Calculated properties

CCSD(T)//ωB97X-D3(BJ) gives the gas-phase electron-impact dissociative ionization Re(OH) + e⁻ → OH⁺ + Re + 2e⁻ (remark: not checked against measurements; includes a large, rough spin-orbit shift) a thermochemical threshold energy at 0 K of 16.34 eV.

ωB97M-V/SMD//B3LYP-D4 gives the second transition state in the aqueous cleavage of the Si-O bond of Si(OH)2-O in the ring Si(OH)2O(Si(OH)2O) (a cluster model of strained SiO2) by F⁻ (3 further explicit waters, etchant at 1 mol/L, associative path; at this point: Si-O breaks) a Si-O Wiberg bond order (bond to the leaving group) of 0.25, an intrinsic atomic orbital charge on the central Si of 1.94 e and an intrinsic atomic orbital charge on the leaving O of -1.10 e.